Simulation summary

1. Bi4Sb2Te9, sheet: PBEsol mh* (harmonic average over directions) 0.493 m₀
2. Cs3Mg3Br5Cl4 (P-1): PBEsol mh* (harmonic average over directions) 1.214 m₀, E_mix (ref. CsMgCl3 and CsMgBr3, both R-3m) 3.439 meV/atom
3. In2SeS (C2/m): LAK mh* (harmonic average over directions) 0.359 m₀
4. B4PN3 (Cm): GFN1-xTB (tight binding) mh* (harmonic average over directions) 0.545 m₀, isotropic shear modulus μ (Hill approximation) 234.1 GPa, VRH-averaged elastic modulus E 552.3 GPa, maximum zone-centre vibrational frequency of the computational cell 1053 cm⁻¹, E_mix (ref. BN and BP, both P63mc) 444.6 meV/atom, Poisson's ratio νH in the Hill approximation 0.179
5. Cd4Ca4AsP3Cl4 (P-6m2): PBE (remark: doubtful: the gap is so narrow that the bands may be inverted) mh* (harmonic average over directions) 0.060 m₀
6. cadmium gallate (R3m): PBEsol (remark: doubtful) mh* (harmonic average over directions) 1.931 m₀
7. pyrochlore lanthanum hafnate: PBEsol (remark: doubtful) mh* (harmonic average over directions) 0.745 m₀
8. 2H-WSSe, 2D sheet, N = 3 layers: r²SCAN mh* (harmonic average over directions) 1.109 m₀
9. Ge4SSeTe2 (Pm), sheet, 1 layer: rev-vdW-DF2 (remark: doubtful) mh* (harmonic average over directions) 0.373 m₀
10. Zr4N4Cl3Br, 2D sheet: PBE mh* (harmonic average over directions) 0.470 m₀
11. HfSnO4 (P2_12_12): PBEsol (remark: doubtful) mh* (harmonic average over directions) 2.341 m₀
12. NaAg3I4 (P-43m): r²SCAN mh* (harmonic average over directions) 0.642 m₀
13. Mg8S6SeTe (Cm): PBEsol mh* (harmonic average over directions) 0.549 m₀
14. CaCdCl4 (C2/m): LDA (VWN) (remark: doubtful) mh* (harmonic average over directions) 1.505 m₀
15. In3AlP4 (Amm2): PBE mh* (harmonic average over directions) 0.205 m₀
16. ZrSiGeO6 (P2): revPBE (remark: doubtful) mh* (harmonic average over directions) 2.495 m₀
17. LiSrB3S6 (Cc): PBE (remark: doubtful) mh* (harmonic average over directions) 1.620 m₀
18. Ga4AlPAs4 (Imm2): r2SCAN+D4 mh* (harmonic average over directions) 0.186 m₀
19. KRbAl2Ge2O8 (P3): revPBE+D3(BJ) (remark: doubtful) mh* (harmonic average over directions) 2.349 m₀
20. Cu3In2AlO6 (C2/m): revPBE+D3(BJ) (remark: doubtful) mh* (harmonic average over directions) 1.253 m₀
21. In2AlGaS3Se (Pm): PBE+D3(BJ) mh* (harmonic average over directions) 0.518 m₀
22. Al3GaSb3Bi (Pmm2): PBEsol mh* (harmonic average over directions) 0.091 m₀, isotropic shear modulus μ (Hill approximation) 27.84 GPa, VRH-averaged elastic modulus E 70.60 GPa, maximum zone-centre vibrational frequency of the computational cell 323.1 cm⁻¹, E_mix (ref. Ga4Sb3Bi and Al4Sb3Bi, both Pmm2) 4.996 meV/atom, Poisson's ratio νH in the Hill approximation 0.268
23. SnPtSe4 (C2/m), 2D sheet, N = 2 layers: r2SCAN+rVV10 mh* (harmonic average over directions) 0.388 m₀
24. In2AlGaO6 (R3): RPBE+D3 (remark: doubtful) mh* (harmonic average over directions) 2.000 m₀